r²SCAN+rVV10 predicts that the CdGa2SnAs4 (102) surface [I-42m, #121] has a surface energy σ of 0.74 J m-2.
r²SCAN predicts that ZnBe2S3 [Fdd2, #43] has a crystallographic density Dx of 3.10 g cm⁻³, a formation energy ΔEcp relative to the most competing phases of 18 meV/atom and a cohesive energy per atom of 4.10 eV/atom.